Simulation summary

Crystal & Theory & Remark & Maximum possible log10 k∞ at 200 °C, k∞ in s⁻¹ & Maximum possible log10 k∞ at 300 °C, k∞ in s⁻¹ & Maximum possible log10 k∞ at 400 °C, k∞ in s⁻¹ \\
\hline
the gas-phase reaction [AlMe2(SH)]2 → 2 AlMe2(SH) & a collision-limit estimate on PBE0-D3(BJ) & not checked against measurements & 2.1 & 5.2 & 7.3 \\
gas-phase reaction Ta(NEt)H3 → Ta(NEt)H2 + H & a collision-limit estimate on ωB97M(2)//PBE0-D3(BJ) & not checked against measurements & -20.5 & -14.0 & -9.4 \\
gas-phase reaction La(vinyl)Cl2 → LaCl2 + vinyl & a collision-limit estimate on ωB97M-V//PBE0-D3(BJ) & not checked against measurements & -19.9 & -13.1 & -8.4 \\
gas-phase reaction WCl5(OH) → WCl5 + OH & a collision-limit estimate on PBE0-D3(BJ) & not checked against measurements; spin-orbit coupling is treated only roughly & -12.4 & -7.2 & -3.6 \\
gas-phase reaction V(vinyl)4 → V(vinyl)3 + vinyl & a collision-limit estimate on ωB97M-V//PBE0-D3(BJ) & not checked against measurements & -3.3 & 0.6 & 3.3 \\
gas-phase reaction VBr → V + Br & a collision-limit estimate on ωB97M-V//PBE0-D3(BJ) & not checked against measurements; a ground state's spin is unsure & -24.1 & -17.3 & -12.6 \\
gas-phase reaction AsI2 → AsI + I & a collision-limit estimate on PBE0-D3(BJ) & not checked against measurements & -6.6 & -2.7 & 0.0 \\
gas-phase reaction SiF3(NH2) → SiF2(NH2) + F & a collision-limit estimate on r2SCAN-D4//PBE0-D3(BJ) & not checked against measurements & -55.8 & -43.0 & -34.0 \\
gas-phase reaction [Sc(OH)3]2 → 2 Sc(OH)3 & a collision-limit estimate on r2SCAN-D4//PBE0-D3(BJ) & not checked against measurements & -10.1 & -5.0 & -1.5 \\
the gas-phase reaction SI2 → SI + I & a collision-limit estimate on CCSD(T)//PBE0-D3(BJ) & not checked against measurements; spin-orbit coupling is treated only roughly & -0.7 & 2.1 & 4.1 \\
gas-phase reaction Mo(NtBu)2Cl2 → Mo(NtBu)2Cl + Cl & a collision-limit estimate on ωB97M(2)//PBE0-D3(BJ) & not checked against measurements & -28.0 & -20.1 & -14.4 \\
gas-phase reaction Hf(CH2Ph)Cl3 → HfCl3 + CH2Ph & a collision-limit estimate on r2SCAN-D4//PBE0-D3(BJ) & not checked against measurements & -9.7 & -4.7 & -1.1 \\
the gas-phase reaction La(OMe)3 → La(OMe)2 + OMe & a collision-limit estimate on ωB97M(2)//PBE0-D3(BJ) & not checked against measurements & -30.9 & -22.4 & -16.4 \\
gas-phase reaction Cr(CO)3 → Cr(CO)2 + CO & a collision-limit estimate on r2SCAN-D4//PBE0-D3(BJ) & not checked against measurements; a ground state's spin is unsure & 1.5 & 4.1 & 6.0 \\
gas-phase reaction CoCl2(PH3) → CoCl2 + PH3 & a collision-limit estimate on PBE0-D3(BJ) & not checked against measurements & 8.1 & 9.5 & 10.4 \\
the gas-phase reaction [In(OSiMe3)3]2 → 2 In(OSiMe3)3 & a collision-limit estimate on ωB97M-V//PBE0-D3(BJ) & not checked against measurements & -7.1 & -1.9 & 1.7 \\